bare cobalt(0001), reaction MoO2Br2 → MoOBr2* + O*, 0.84 nm² surface unit cell, gas-phase pressure of 10 Pa | transition-state theory on r2SCAN+rVV10 (remark: this method missed its lab check on sticking probabilities; from a constrained structure, not a true saddle; the adsorbed molecule has a nearly broken bond; with estimated vibrations) | log10 of the attempt frequency for reaction from the adsorbed state in s⁻¹ at 250 °C: 11.9 | log10 of the first-order rate constant for reaction of the adsorbed species, in s⁻¹, at 250 °C: 4.9
wolfram (W) [Im-3m], free-standing [111] nanowire (d = 0.94 nm), 12-atom repeat unit, axial transport at 300 K | PBEsol on rescaled r2SCAN geometries (remark: not checked against measurements) | G_ball: 10.6 G₀ | Sharvin conductance per unit area: 1.19 ×10¹⁵ S/m² | specific ballistic conductance (G/A) divided by its bulk value: 1.25 | conductivity relative to bulk at the same constant relaxation time: 0.692
baddeleyite-type hafnium(IV) oxide, pair made of hydrogen at an interstitial site and nitrogen at an interstitial site, charge -1, spin 1/2, about C1 symmetry, nucleus: Hf with 7 O at 2.05 to 2.36 Å and 1 N at 2.32 Å, 2.32 Å from the atom with the most spin | DFT-HSE06 (remark: this charge is never the stable one; the isotropic part lacks core polarization) | smallest-magnitude principal value of the ¹⁷⁷Hf hyperfine tensor: 32.2 MHz | ¹⁷⁷Hf principal hyperfine coupling constant (middle by magnitude): 32.3 MHz | ¹⁷⁷Hf HFC principal value A_ii (greatest in magnitude): 46.6 MHz
hydrogen interstitial in low-density a-InGaZnO4 with a density of 5.24 g cm⁻³, Δμ = 0 relative to ½H2, E_F = CBM, sample 1 with 168 atoms | DFT-HSE06 (remark: a learned potential made the glass; not checked against measurements) | lowest defect formation energy over all sites, charge state +1: -0.71 eV | most-stable-site formation energy (charge -1, only hydridic H counted at -1): -0.04 eV | formation energy of a hydroxyl with two nearby trapped electrons at the most stable site in charge state -1: -0.74 eV
gallium sesquioxide (Ga2O3) [C2/m], β-Ga2O3 structure, b < c < a, β = 104°, (100)[011] shear, other stress components relaxed | RPBE (remark: not checked against measurements; the crystal gives way abruptly) | γ_eng at τ_peak: 19.2 %
reaction Rh(hfac)(CO)2* + H* → Rh(CO)2* + Hhfac* on Rh(111), Hhfac: hexafluoroacetylacetone (enol), hfac: hexafluoroacetylacetonate | RPBE//rev-vdW-DF2 (remark: this method puts whole depositions too far uphill) | reaction energy at infinite separation of the adsorbed species: 0.12 eV
bare copper(111), reaction HfCp(NMe2)3 → C11H22HfN3* + H* (by C-H scission; HfCp(NMe2)3 = (cyclopentadienyl)tris(dimethylamido)hafnium) at a full inhibitor layer of 1-hexyne (bound by BuCCH → C6H9* + ½ H2; 6.1 per nm²), 1.48 nm² surface unit cell, gas-phase pressure of 10 Pa | transition-state theory on optB88-vdW//r2SCAN+rVV10 (remark: not checked against measurements; a surface atom is drawn up, over an unknown barrier; from a constrained structure, not a true saddle; with estimated vibrations) | Arrhenius activation energy for reaction from the adsorbed state (250 °C): 4.55 eV | log10 of the first-order rate constant for reaction of the adsorbed species, in s⁻¹, at 250 °C: -31.1 | log10 of the reactive sticking probability at 250 °C: -45.0
H adatom on the Mo(110) surface with an initial Cl areal density of 7.1 nm⁻², simulation cell of 1.12 nm² in the surface plane | rev-vdW-DF2 | shortest interfacial H–Mo bond, adsorbate H to surface Mo: 1.90 angstrom
loss of H⁺ from [Ni(C6H5N3)(H2O)5]²⁺ to form [Ni(C6H4N3)(H2O)5]⁺ in aqueous solution, ligand, in any protonation state: benzotriazole | ωB97M-V/SMD//B3LYP-D4 with no outer waters and a literature proton hydration energy (remark: this method missed its lab check; the method's mean absolute error on like measurements is 4.1 log units) | ionisation constant pKa at 25 °C: 5.0 | standard Gibbs energy of reaction (Δ_rG°) at 25 °C: 28.8 kJ mol⁻¹
alpha-quartz silicon(IV) oxide, pair made of boron replacing silicon and hydrogen at an interstitial site, charge 0, atom: O with 2 Si at 1.63 Å, 2.3 Å from the defect | DFT-r2SCAN | ground-state q_Bader(O): -1.62 e | shift in the QTAIM atomic charge of O from its value in the defect-free crystal: 0.00 e
gas-phase reaction Ir(iPr-amd)(CO)2 + NH3 → Ir(NH2)(CO)2 + HiPr-amd, iPr-amd: N,N'-diisopropylacetamidinato | r2SCAN-D4//PBE0-D3(BJ) (remark: not checked against measurements) | ΔrH(298 K): 122.6 kJ mol⁻¹
amorphous Al2O3 with 7.2 OH per nm², reaction AsH3 → AsH2* + H* (with the H going to the surface's O), 1.11 nm² cell, gas at 10 Pa | transition-state theory on rev-vdW-DF2//r2SCAN+rVV10 (remark: this method missed its lab check on sticking probabilities; a lower path may exist; one patch of a glass that a learned potential made; the product can fall back, so it assumes a further step that takes 1 s; the slab has a lower form) | lg(r_net / s⁻¹) per site, competing pathways excluded, T = 150 °C: -13.4 | lg(r_net / s⁻¹) per site, competing pathways excluded, T = 250 °C: -13.0 | lg(r_net / s⁻¹) per site, competing pathways excluded, T = 350 °C: -12.7 | lg(r_net / s⁻¹) per site, competing pathways excluded, T = 450 °C: -12.4
Hf(NH2)Cl4* fragmentation step giving HfCl4* + NH2* on a HfN(100) slab with an Hf/N mixed termination | r2SCAN+rVV10//rev-vdW-DF2 (remark: this method puts whole depositions too far uphill; the program warned about an electronic state) | reaction energy at infinite separation of the adsorbed species: 0.20 eV
carbon (C) [Fd-3m], slip by 1/2[1-10] on the (111) plane, shuffle-set slip, in-plane biaxial strain of +2% (positive = tensile) | PBEsol on r2SCAN geometries (remark: not checked against measurements) | unstable stacking energy, atoms relaxed laterally as well as along the fault normal: 8895 mJ/m²
gas-phase reaction Ti(tBu)4 → Ti(tBu)3 + tBu | ωB97M-V//PBE0-D3(BJ) | bond dissociation energy at 298 K (as an enthalpy): 200.5 kJ mol⁻¹ | reaction Gibbs energy, Δ_rG, at T = 298 K and p = 1 bar: 127 kJ mol⁻¹ | reaction Gibbs energy, Δ_rG, at T = 500 K and p = 1 bar: 80 kJ mol⁻¹ | reaction Gibbs energy, Δ_rG, at T = 700 K and p = 1 bar: 35 kJ mol⁻¹
AlH(CH3)Cl(ads) → AlH(CH3)(ads) + Cl(ads) on Al-terminated γ-TiAl(110) | harmonic transition-state theory on r2SCAN+rVV10//rev-vdW-DF2 (remark: the same calculation in rev-vdW-DF2 missed its lab check on barriers; the slab's lower magnetic state isn't used) | log10 k_f(200 °C) in s⁻¹: 9.9 | log10 k_f(300 °C) in s⁻¹: 10.4 | log10 k_f(400 °C) in s⁻¹: 10.8 | log10 k_b (s⁻¹ per site, unit coverages) at 300 °C: 11.9 | log10 of the reactive uptake coefficient per gas-surface collision at T = 300 °C: 0.0
gas-phase dissociative electron attachment e⁻ + Si(nBu)Cl3 → SiCl3⁻ + nBu | B2GP-PLYP-D3(BJ)//ωB97X-D3(BJ) (remark: not checked against measurements) | thermodynamic energy threshold E_thr at 0 K: 1.02 eV
the reaction Ir(MeCp)(cod)(g) + 14 (CH3)2NNH2(g) → Ir(s) + 14 CH3NCH2(g) + 14 HCN(g) + 47/2 H2(g), cod: 1,5-cyclooctadiene | r2SCAN+rVV10//rev-vdW-DF2 (remark: this method missed its lab check, putting depositions too far uphill) | ZPE-uncorrected reaction energy (electronic energies only): 29.96 eV | reaction free energy at 200 °C with each gas at 1 bar: -2.52 eV | reaction free energy at 300 °C with each gas at 1 bar: -7.85 eV | reaction free energy at 400 °C with each gas at 1 bar: -13.27 eV
amorphous In-Ga-Zn oxide (In:Ga:Zn = 4:2:3), O atom (bonded to 2 In and 2 Zn; 3.70 Å from the defect) at interstitial H (charge -1; as H on metal; nearest metals In at 1.9 Å, In at 1.9 Å, Zn at 3.5 Å, Zn at 3.5 Å and In at 3.6 Å) | DFT-r2SCAN (remark: such values missed their lab check; a learned potential made the glass; usually not the lowest form at this charge; includes a lasting rearrangement of the glass) | C_Q(¹⁷O): 2.91 MHz | electric field gradient asymmetry parameter: 0.49
gaseous W(CO)5(PH3), name: pentacarbonyl(phosphine)tungsten | PBE0-D3(BJ)//ωB97X-D3(BJ) (remark: not checked against measurements; the ion is at best metastable) | EA_ad: 0.69 eV | anion vertical detachment energy: 0.78 eV
the reaction CH3CHCCCH2* → CH3CCCCH2* + H* on Ru/Si-terminated CsCl-type RuSi(110) | harmonic transition-state theory on RPBE//rev-vdW-DF2 | log10 k_f(200 °C) in s⁻¹: 1.4 | log10 k_f(300 °C) in s⁻¹: 3.5 | log10 k_f(400 °C) in s⁻¹: 4.9 | log10 k_b (s⁻¹ per site, unit coverages) at 300 °C: 11.0 | log10 of the reactive uptake coefficient per gas-surface collision at T = 300 °C: -8.2
missing zirconium atom on the C49 ZrSi2(001) surface terminated by a mixed silicon–zirconium layer, non-reconstructed surface | DFT-r2SCAN (remark: this method missed its lab check on pure metals' adatoms; its lowest form is Si vacancy plus Si on Zr's site; a lower path may exist; a lower form of the defect may exist; may not be converged with the cell's size; this ideal face wouldn't be stable in equilibrium) | migration barrier along [100]: 2.40 eV | E_f + E_m, diffusion ∥ [100], stoichiometric, 300 °C: 2.66 eV | migration energy in the [100] direction referenced to the lowest metastable state on the path: 2.11 eV | transition-state energy relative to the unreconstructed defect for migration along [100]: 1.84 eV
aluminium nitride (AlN) [P63mc], ordered substitutional alloy with Ga occupying 1/4 of the Al sites, B4 (wurtzite) lattice, electrically neutral P3m1 cell of Al3GaN4, layered ordering with all-Ga (0001) planes, [-12-10] shear deformation on (10-10), all other stresses held at zero | RPBE (remark: not checked against measurements; earlier instabilities weren't tested) | ideal shear strength (ISS) taken as the first peak in true stress: 18.4 GPa | γ_eng at τ_peak: 24.5 % | relative change in ideal shear strength τ_max vs. the pure host: 2.3 %
perovskite polymorph of KTaO3, (001) layer biaxially strained by -3%, I4cm space group | DFT (LDA) (remark: not checked against measurements; functionals give different space groups) | strain-induced energy change ΔE from the zero-stress state: 180.1 meV per formula unit | ½(σ_11 + σ_22) in the film plane (positive when tensile): -13.9 GPa